DFT results

r2SCAN+rVV10 run on adsorbate-free Ru (0001) facet, F atom (bonded to 3 Ru of the surface; one of 2 alike) of reacted XeF2 (split into Xe (on Ru) and 2 × F (on Ru)), coverage 0.99 per nm² (remark: other products may be lower) finished: shortest bond length F-Ru (to the surface) = 2.24 Å, longest bond length F-Ru (to the surface) = 2.28 Å, height above the adsorbate-free surface's top heavy atom = 1.6 Å